{"compound": "isolated slab with 5 metal-atom layers built from bulk P42/nmc ZrO₂ in the (101) orientation", "system": "hkl in the 3.6 × 3.6 × 5.2 Å cell setting, NH-for-O substitution at 4 per 45 Å² on each face", "method": "r2SCAN+rVV10", "remark": "not checked against measurements", "mean cation–anion bond length in cation layer 1 (numbered from the surface, average of the two faces) [Å]": 2.183, "mean cation–anion bond length in cation layer 2 (numbered from the surface, average of the two faces) [Å]": 2.167, "mean cation–anion bond length in cation layer 3 (numbered from the surface, average of the two faces) [Å]": 2.166}
{"compound": "a free-standing (111) film of 5 cation layers cut from polar orthorhombic (Pca21) Hf0.5Zr0.5O2", "system": "polar axis c, Hf and Zr in alternate planes, 1×2 cell, with 3 × (F⁻ added on the positive face and O replaced by F on the negative face) per 91 Å² cell", "method": "r2SCAN+rVV10", "remark": "not checked against measurements", "mean cation–anion bond length in cation layer 1 (numbered from the positively polarized face) [Å]": 2.117, "mean cation–anion bond length in cation layer 2 (numbered from the positively polarized face) [Å]": 2.159, "mean cation–anion bond length in cation layer 3 (numbered from the positively polarized face) [Å]": 2.141, "mean cation–anion bond length in cation layer 4 (numbered from the positively polarized face) [Å]": 2.138, "mean cation–anion bond length in cation layer 5 (numbered from the positively polarized face) [Å]": 2.113}
{"compound": "a free-standing (101) film of 8 cation layers cut from polar orthorhombic (Pca21) HfO2", "system": "polar axis c, with 1 × (O replaced by 2 F) on each face per 36 Å² cell", "method": "r2SCAN+rVV10", "remark": "not checked against measurements; it may have no barrier to the lower form; only metastable", "mean cation–anion bond length in cation layer 1 (numbered from the positively polarized face) [Å]": 2.066, "mean cation–anion bond length in cation layer 2 (numbered from the positively polarized face) [Å]": 2.108, "mean cation–anion bond length in cation layer 3 (numbered from the positively polarized face) [Å]": 2.124, "mean cation–anion bond length in cation layer 4 (numbered from the positively polarized face) [Å]": 2.118, "mean cation–anion bond length in cation layer 5 (numbered from the positively polarized face) [Å]": 2.116, "mean cation–anion bond length in cation layer 6 (numbered from the positively polarized face) [Å]": 2.122}